Calculated properties

- rhombohedral CuF$_{3}$ in R$\bar{3}$c, cadmium substituting for copper ($\mathrm{Cd_{Cu}}$), 1 of 8 replaced: WC (remark: doubtful: it includes the strain energy of another functional's geometry) substitutional energy -0.82 eV